First-principles data

rev-vdW-DF2 predicts that SnTe2 [P-3m1] has a calculated bandgap energy of 0.0 eV.
r2SCAN meta-GGA gives LaAl44Si15 [P4/m] a calculated bandgap energy of 0.0 eV.